## CHNH2(ads) on TiN(100) with N/Ti termination
rev-vdW-DF2 results
nearest-neighbour C_ads–N_surf distance: 1.46 Å
nearest-neighbour C_ads–Ti_surf distance: 2.17 Å
nearest-neighbour N_ads–Ti_surf distance: 2.24 Å
C–H bond distance in the adsorbate: 1.11 Å
C–N bond distance in the adsorbate: 1.48 Å
longest N-H bond length in the adsorbate: 1.03 Å